Computed values

I$_{4}$KPbTl (space group Cm, #8) by PET-OMat-S (machine-learned potential) → transverse sound velocity v$_{t}$ of the polycrystalline aggregate 1.064 km s⁻¹, θ$_{D}$ from the mean sound velocity 98.32 K
AgO$_{2}$Pd (space group Pmmm, #47) by r²SCAN → transverse sound velocity v$_{t}$ of the polycrystalline aggregate 1.668 km s⁻¹, θ$_{D}$ from the mean sound velocity 236.1 K
Cd$_{3}$MgSSeTe$_{2}$ (space group Pm, #6) by LDA → transverse sound velocity v$_{t}$ of the polycrystalline aggregate 1.710 km s⁻¹, θ$_{D}$ from the mean sound velocity 187.3 K
BeCd$_{4}$Se$_{6}$Zn (space group Cm, #8) by GGA-PBEsol → transverse sound velocity v$_{t}$ of the polycrystalline aggregate 1.920 km s⁻¹, θ$_{D}$ from the mean sound velocity 220.1 K
Hf$_{2}$N$_{2}$Se (space group Immm, #71) by GGA-PBEsol → transverse sound velocity v$_{t}$ of the polycrystalline aggregate 2.649 km s⁻¹, θ$_{D}$ from the mean sound velocity 342.0 K
Pb$_{2}$Rb$_{2}$STe$_{2}$ (space group C2/m, #12) by GGA-PBEsol → transverse sound velocity v$_{t}$ of the polycrystalline aggregate 0.968 km s⁻¹, θ$_{D}$ from the mean sound velocity 94.71 K
Ta3NbAsP3 (space group Cm) by PET-OMat-S (machine-learned potential) → transverse sound velocity v$_{t}$ of the polycrystalline aggregate 3.242 km s⁻¹, θ$_{D}$ from the mean sound velocity 422.8 K
Mg2Cd2SeS3 (space group P1) by GGA-PBEsol → transverse sound velocity v$_{t}$ of the polycrystalline aggregate 2.020 km s⁻¹, θ$_{D}$ from the mean sound velocity 235.9 K
Ca2La2Ir3RuSn4 (space group Fmm2) by PET-MAD-S 1.6 (machine-learned potential) → transverse sound velocity v$_{t}$ of the polycrystalline aggregate 1.932 km s⁻¹, θ$_{D}$ from the mean sound velocity 221.7 K
CGe$_{3}$Si$_{2}$ (space group Imm2, #44) by GGA-PBEsol → transverse sound velocity v$_{t}$ of the polycrystalline aggregate 3.942 km s⁻¹, θ$_{D}$ from the mean sound velocity 497.5 K
Ba$_{5}$MgS$_{6}$ (space group C2/m, #12) by GGA-PBEsol → transverse sound velocity v$_{t}$ of the polycrystalline aggregate 2.368 km s⁻¹, θ$_{D}$ from the mean sound velocity 254.8 K
As$_{4}$GaIn$_{5}$Sb$_{2}$ (space group C222, #21) by MACE-MPA-0+D3(BJ) (machine-learned potential) → transverse sound velocity v$_{t}$ of the polycrystalline aggregate 1.891 km s⁻¹, θ$_{D}$ from the mean sound velocity 204.1 K